{"compound": "Ni8Al", "space_group": "I4/mmm", "system": "(001) surface, 5.2 Å film", "method": "optPBE-vdW", "average DOS within approximately ±0.2 eV of the Fermi level [states/eV per atom]": 1.656, "spin polarization near E_F [%]": -64.06, "maximum site-projected spin moment [μB]": 0.561}
{"compound": "NiCu", "space_group": "R-3m", "system": "(10-11) surface, film 8.5 angstroms in thickness", "method": "PBEsol", "average DOS within approximately ±0.2 eV of the Fermi level [states/eV per atom]": 1.154, "spin polarization near E_F [%]": -62.85, "maximum site-projected spin moment [μB]": 0.500}